formula, symmetry, case, experimental value, functional, result
ilmenite-type NaNbO3, R-3, -, -, DD-r2SCANH with spin-orbit coupling, excess of the smallest direct bandgap over the fundamental bandgap at the DD-r2SCANH level 0.00 eV
IrTe, R-3m, -, -, r2SCAN+D4, net magnetization 0.00 μB per atom
Au3AsS3, "R3c, No. 161", (0001) surface, -, r2SCAN+rVV10, surface energy 0.53 J m-2
BiRhO3, "R3c, No. 161", -, -, HSE06, volume 12.3 Å^3/atom
AgAl4, R-3m, -, -, r2SCAN, volume 16.2 Å^3/atom
cubic perovskite BaZrO3, -, -, "formation enthalpy -423.2 kcal/mol, or -3.67 eV/atom (298 K)", r2SCAN, formation energy from the elements -3.60 eV atom⁻¹
MgNb4Se8, "F-43m, No. 216", "temperature: 600, bands: hse06, carriers: holes, doping: 19", -, r2SCAN's bands fitted to HSE06's (with spin-orbit coupling), E_g of the adopted band structure in HSE06 with spin-orbit interaction 0.74 eV
Ti4GeN3, "P63/mmc, No. 194", -, -, r2SCAN+rVV10, theoretical energy band gap 0.00 eV